With ωB97X-D3(BJ), we obtain for gaseous MoO2I2 (name: diiododioxomolybdenum) a zero-point energy of 0.229 eV, a lowest harmonic wavenumber of 62 cm-1 and a highest harmonic wavenumber of 1103 cm-1.

Calculations on gaseous TiCl2(OMe)2⁺ (doublet, cation of: dichlorodimethoxotitanium) with ωB97X-D3(BJ) yield a zero-point energy of 2.283 eV.

Calculations on gaseous GeH2(NMe2) (name: (dimethylamido)dihydridogermanium) with ωB97X-D3(BJ) yield a zero-point energy of 2.643 eV.

Calculations on gaseous TaO(OH)2⁻ (singlet, anion of: dihydroxooxotantalum) with ωB97X-D3(BJ) yield a zero-point energy of 0.749 eV, a lowest harmonic wavenumber of 102 cm-1 and a highest harmonic wavenumber of 3917 cm-1.